a-HfO2 (6.7 OH/nm²), reaction CoCp(CO)2 → Co(CO)2* + C5H5* (CoCp(CO)2 = dicarbonyl(cyclopentadienyl)cobalt), 1.19 nm² of surface per supercell by r2SCAN+rVV10 (remark: not checked against measurements; one patch of a glass that a learned potential made) => ΔEr for forming the adsorbed products from the non-interacting reactants 0.53 eV